{"compound": "HfWO4", "space_group": "Pmn21, No. 31", "method": "r²SCAN", "density of states within about 0.4 eV of the Fermi level [states/eV per atom]": 0.346}
{"compound": "tetragonal AlPt3", "space_group": "P4/mbm, No. 127", "system": "substitutional Sn on the Al site, 25% Sn", "method": "GGA-PBE", "remark": "doubtful: the average over energy may be far from the value at the Fermi level itself, and can even change the other way", "density of states within about 0.4 eV of the Fermi level [states/eV per atom]": 0.509}
{"compound": "Ga4C", "space_group": "R-3m, No. 166", "system": "neutral vacant C site (2-fold site), 30-atom cell", "method": "GGA-PBEsol", "density of states within about 0.4 eV of the Fermi level [states/eV per atom]": 0.298}
{"compound": "Ag", "space_group": "C2/m, No. 12", "system": "substitutional Pt, 12.5% Pt", "method": "revPBE", "density of states within about 0.4 eV of the Fermi level [states/eV per atom]": 0.255}
{"compound": "filled skutterudite Ru4LaP12", "method": "r²SCAN", "density of states within about 0.4 eV of the Fermi level [states/eV per atom]": 0.216}
{"compound": "SnSi3Ge4", "space_group": "R3m", "method": "GGA-PBE", "remark": "doubtful", "density of states within about 0.4 eV of the Fermi level [states/eV per atom]": 0.080}
{"compound": "AlTi", "space_group": "Pmmm, No. 47", "system": "substitutional Zn on the Ti site (next to 5 Al and 7 Ti), 16.7% Zn", "method": "DFT-LDA", "density of states within about 0.4 eV of the Fermi level [states/eV per atom]": 0.841}
{"compound": "CdPbTe2", "space_group": "R-3m, No. 166", "system": "neutral Cd-on-Pb antisite defect, 28-atom cell", "method": "GGA-PBE", "remark": "doubtful", "density of states within about 0.4 eV of the Fermi level [states/eV per atom]": 0.144}
{"compound": "MoTi2Si6", "space_group": "C222, No. 21", "system": "substitutional vanadium on the Mo site, 1 in 4", "method": "r2SCAN+SOC", "density of states within about 0.4 eV of the Fermi level [states/eV per atom]": 0.297}
{"compound": "1T-NbS2", "space_group": "P-3m1, No. 164", "system": "substitutional Br on the S site, under +1% of biaxial strain in the (0001) plane, 1 in 18", "method": "PBE+D3(BJ)", "density of states within about 0.4 eV of the Fermi level [states/eV per atom]": 0.398}
{"compound": "WVS3Se", "space_group": "P3m1", "method": "PBE+D3(BJ)", "density of states within about 0.4 eV of the Fermi level [states/eV per atom]": 0.274, "spin polarisation near the Fermi level [%]": -15.26, "largest spin moment on one atom [μB]": 0.654}
{"compound": "MoNbAs2", "space_group": "P-3m1, No. 164", "system": "neutral As-on-Nb antisite defect (site 1 of 2), 32-atom cell", "method": "GGA-PBE", "density of states within about 0.4 eV of the Fermi level [states/eV per atom]": 0.465}
{"compound": "NbTiCaBaO6", "space_group": "Pmmm, No. 47", "method": "GGA-PBEsol", "density of states within about 0.4 eV of the Fermi level [states/eV per atom]": 0.206}
{"compound": "S-Al2CuMg", "system": "neutral vacant Al site, 32-atom cell", "method": "GGA-PBE", "density of states within about 0.4 eV of the Fermi level [states/eV per atom]": 0.305}
{"compound": "CaGeSi", "space_group": "Cm, No. 8", "system": "substitutional Ga on the Si site, 1 in 12", "method": "GGA-PBE", "density of states within about 0.4 eV of the Fermi level [states/eV per atom]": 0.170}
{"compound": "VTiHfN3", "space_group": "P-3m1, No. 164", "method": "r²SCAN", "density of states within about 0.4 eV of the Fermi level [states/eV per atom]": 0.521}